Calculations on a (110)-oriented surface of orthorhombic potassium sodium palladium selenide (KNaPdSe₂) (Cmc2₁, orthorhombic) (film thickness 10.7 Å) with PBEsol yield a specific surface energy of 0.83 J/m².